Calculated properties

When Li$_4$SiCPN$_3$ (space group Amm2) is calculated with r2SCAN meta-GGA (remark: doubtful), the hole conductivity effective mass (directional harmonic mean) is 0.907 mₑ. We ran revPBE on Sn$_2$GeSi (space group Cm) and found that its formation energy per atom is 0.26 eV/atom. We ran GGA-PBE on a (11-20)-oriented In$_3$P$_2$As surface (space group P3m1) (6.4 Å slab) and found that its EA is 4.44 eV. We ran GGA-PBEsol on a Ge$_{\mathrm{As}}$ center (site 4 of 6) in In$_2$GaAs$_3$ (space group P3m1) (5.56% Ge substitution) and found that its unit-cell edge length a is 4.186 angstrom, its lattice parameter c is 20.82 angstrom, its ⟨d$_{NN}$⟩ (dopant site, 4-fold coordination) is 2.476 angstrom and its relative change in mean atomic volume is -0.379 %.